First-principles data

Compound; Space group; Theory; Remark; Result
NiCu4In3; P3m1; MACE-MPA-0 (machine-learned potential); doubtful: it relaxed to a cell whose proportions differ from the given one's by over 8%; "elastic stiffness constant C11 61.85 GPa; elastic stiffness constant C12 63.36 GPa; elastic stiffness constant C13 72.16 GPa; elastic stiffness constant C33 103.0 GPa; elastic stiffness constant C44 -5.94 GPa"
CoNi8CuSn2; P3m1; MACE-MPA-0 (machine-learned potential); -; "elastic stiffness constant C11 268.7 GPa; elastic stiffness constant C12 128.7 GPa; elastic stiffness constant C13 106.0 GPa; elastic stiffness constant C33 256.6 GPa; elastic stiffness constant C44 23.16 GPa"
Pt4AuNi5; P4/mmm; PBEsol; -; "elastic stiffness constant C11 388.3 GPa; elastic stiffness constant C12 157.7 GPa; elastic stiffness constant C13 193.6 GPa; elastic stiffness constant C33 286.7 GPa; elastic stiffness constant C44 125.3 GPa; ν (Hill average) 0.323"
ordered PbS0.5Se0.25Te0.25; P3m1; MACE-MPA-0 (machine-learned potential); -; "elastic stiffness constant C11 35.83 GPa; elastic stiffness constant C12 40.74 GPa; elastic stiffness constant C13 14.70 GPa; elastic stiffness constant C33 28.51 GPa; elastic stiffness constant C44 7.83 GPa"